LAK predicts that ScPtGa [P-6m2] has a formation enthalpy of -1.1 eV atom⁻¹.

GGA-PBEsol predicts that Cs2Mg2SbBi [P4mm] has a formation enthalpy of -0.6 eV atom⁻¹.

r2SCAN meta-GGA gives CoPt3 [C2/m] a formation enthalpy of -0.1 eV atom⁻¹.

HSE06 hybrid DFT predicts that ordered NbTiGe0.5Si0.5 [P4mm] has a formation enthalpy of -0.6 eV atom⁻¹.

PET-MAD-S 1.6 (machine-learned potential) gives VZn3Ga3 [R-3m] a formation enthalpy of -0.1 eV atom⁻¹.

GGA-PBEsol predicts that CaFe2As2 [P-3m1] (remark: not the ground state) has a formation enthalpy of -0.4 eV atom⁻¹.

GAM predicts that HfPt2Au [P4/mmm] has a formation enthalpy of -0.5 eV atom⁻¹.

optB88-vdW gives CuAu2BiSe4 [I-42m] (remark: doubtful: it includes the strain energy of another functional's geometry) a formation enthalpy of 0.0 eV atom⁻¹.

HSE06 hybrid DFT predicts that La2ZnCd [Pmm2] has a formation enthalpy of -0.3 eV atom⁻¹.

HSE06 hybrid DFT gives Sc2TiGeN [P4/mmm] (remark: doubtful: it includes the strain energy of another functional's geometry) a formation enthalpy of -1.1 eV atom⁻¹.

PET-OMat-S (machine-learned potential) predicts that BaCd2Sb [P4mm] has a formation enthalpy of -0.4 eV atom⁻¹.

MS0 gives GeSn2SiO8 [Cmm2] (remark: doubtful: it includes the strain energy of another functional's geometry) a formation enthalpy of -2.0 eV atom⁻¹.